Computed values

Compound	Space group	Theory	K_0 [GPa]
TlYSe2	R-3m, No. 166	r2SCAN+rVV10	46
Nb2CuSi2	Immm, No. 71	r2SCAN+rVV10	202
Zr6Ru7Al16	Fm-3m, No. 225	DFT-r2SCAN	158
Ni2Se3	P-31c, No. 163	DFT-r2SCAN	67
SrSi6N8	Imm2, No. 44	DFT-r2SCAN	162
Lu2CuO4	I4/mmm, No. 139	r2SCAN+U	171
double perovskite Sr2CaMoO6	-	r2SCAN+rVV10	130
Ag2CuTaTe4	P-42m, No. 111	r2SCAN+rVV10	27